Simulation summary

Task: estimate the binary-encounter-Bethe (BEB) theory on Hartree-Fock orbitals with an ωB97M-V threshold result for gaseous PHBr2 (name: dibromophosphine) (remark: not checked against measurements).
Answer: peak total electron-impact ionization cross section 11.6 Å² and electron energy at the peak of the ionization cross section 62 eV

Task: estimate the DFT-r2SCAN result for interstitial C at the asymmetric 52.2° grain boundary (3 -4 0)/(2 -11 10) (Σ75) in fcc Ir (site ranked 19 of 160 from the most stable by a learned potential, 0.9 solute atoms per nm²).
Answer: shortest C-Ir distance 1.93 Å, Bader charge of the C solute -0.51 e and Voronoi volume of the C solute 11.6 Å³

Q: What does rev-vdW-DF2 give for CHCC* → CCC* + H* on Ni/Si-terminated NiSi(111)?
A: The C-H distance in the transition state (breaking bond) is 1.97 Å, the magnitude of the transition state's imaginary frequency (rigid slab) is 679 cm-1, the net Bader charge on the adsorbate in the transition state is -3.08 e and the zero-point correction to the forward barrier is -0.16 eV.

Q: What does RPBE give for an Ir monomer at a close-packed step on W(110) (remark: the same calculation in r2SCAN+rVV10 missed its lab check on barriers)?
A: The hopping barrier on the upper terrace is 0.905 eV, the hopping barrier along the step's foot is 0.635 eV, the barrier for descending the step by a hop, from its upper edge is 1.064 eV, the Ehrlich-Schwoebel barrier by a hop (descent saddle less terrace saddle) is 0.375 eV, the barrier for descending the step by exchange, from its upper edge is 1.413 eV and the Ehrlich-Schwoebel barrier by exchange (descent saddle less terrace saddle) is 0.724 eV.

Task: estimate the PBEsol on r²SCAN+rVV10 geometries result for a freestanding (100)-oriented brookite (Pbca) TiO2 film 6 cation layers thick (indexed on a 9.2 × 5.4 × 5.1 Å cell, with 1 × (O added as a peroxide) on each face per 28 Å² cell) (remark: not checked against measurements).
Answer: surface energy (mean of both faces, relative to the crystal and free O2 at 0 K) 1.2 J/m², energy change from the bare film (per O added as a peroxide, taking up O2, negative if favorable) 0.274 eV and magnitude of the difference between its faces' vacuum levels 0.01 eV

Q: What does r²SCAN+rVV10 give for the reaction Si-O + NH3 → Si-NH2 + H-O of one molecule with one Si-O bond in fluorosilicate glass (SiOF) with 7 atomic percent fluorine (model composition Si36F8O68) (at one 1.62 Å bond picked as typical, with the attacked Si bonded to 4 O, and the leaving O to 2 Si at an angle of 142° to the bond) (remark: barely checked against measurements; the glass is a bond-switching model; probably about 0.2 eV too low, to judge by coupled cluster on molecules)?
A: The transition-state energy (relative to the free gas and the empty glass) is 1.48 eV.

Q: What does LAK with a full core hole on r²SCAN geometries give for an O atom (of a hydroxyl; neighbours Zn at 1.93 Å (which has 4 O), In at 2.08 Å (6 O); H at 0.986 Å; 0.99 Å from the defect) at interstitial H (charge +1; as a hydroxyl; nearest metals Zn at 2.5 Å, In at 2.6 Å, Ga at 3.0 Å, In at 3.0 Å and In at 3.2 Å) in amorphous InGaZnO4 (1 eV broadening, energy scale calibrated to ZnO's measured peak) (remark: not checked against measurements; a learned potential made the glass; includes a lasting rearrangement of the glass)?
A: The peak cross-section of the O K-edge absorption (the only peak) is 1.41 Mb.

Task: estimate the r²SCAN + Landauer transport result for the silicon-containing Σ = 13 (431)[-111] symmetrical tilt boundary in body-centred cubic Mo (substituting for Mo, 3.95 solute atoms per nm²) (remark: this method missed its lab check on pure metals' clean boundaries; may not be converged).
Answer: specific resistance added to the clean boundary's 0.265 fΩ m², specific resistance 1.08 fΩ m², mean electron reflection probability 56.0 % and Landauer conductance per area 0.5204 ×10¹⁵ S/m²

Q: What does RPBE give for a single Rh adatom on the Rh_0.75Co_0.25 surface alloy on Rh(111) (alloyed in the top layer only) (remark: the same calculation in r2SCAN+rVV10 missed its lab check on metal adatoms; the added element's arrangement is assumed)?
A: The adsorption energy from the free atom (negative if bound) is -3.960 eV.

Task: estimate the PBE0-D3(BJ) result for the gas-phase reaction [SnH2]2 → 2 SnH2 (remark: not checked against measurements).
Answer: dissociation enthalpy at 298 K 166.3 kJ/mol and reaction entropy at 298 K and 1 bar 149 J/(mol K)

Task: estimate the r²SCAN+rVV10 result for a freestanding (111)-oriented cubic fluorite CeO2 (Fm-3m) film 5 cation layers thick (with 1 × (O replaced by 2 F) on each face per 51 Å² cell) (remark: the same calculation in HSE06 missed its lab check; the k-mesh can miss a band edge).
Answer: ionisation energy (from the bulk band edge, mean of both faces) 7.83 eV

Q: What does r²SCAN ΔSCF on r²SCAN+rVV10 geometries give for an O atom (bonded to C and Si, and to Si of the surface) of intact adsorbed SiMe3(OEt) on dried amorphous SiO2, with strained, exposed Si and 1.4 free OH per nm² (coverage 0.69 per nm²) (remark: not checked against measurements; one small patch, and a learned potential made the glass; the surface is metastable, as it has a lower form)?
A: The core-level O 1s binding-energy shift (relative to O bonded to C and Si in gaseous SiMe3(OEt)) is 2.25 eV, the initial-state part of the O 1s shift (relative to O bonded to C and Si in gaseous SiMe3(OEt)) is 3.22 eV and the final-state (screening) part of the O 1s shift (relative to O bonded to C and Si in gaseous SiMe3(OEt)) is -0.97 eV.